DFT results

Calculations on the band of the O-H stretch of weakly hydrogen-bonded OH bonded to Hf and Si (one mode per cell) at the reacting site after the step O-HfCl3* + H → O-HfCl2* + HCl (earlier: HfCl4 binds at O-H and loses Cl as HCl) on (101) surface of α-cristobalite SiO2 with 4.9 Q³ silanols/nm² (1.6 nm² supercell) with r²SCAN+rVV10 (remark: the product may have lower forms) yield an avg. bond length (stretching bonds) of 0.974 Å, a Cartesian interatomic force constant along the bond of 44.4 eV/Å² and a H···O H-bond distance of 2.24 Å.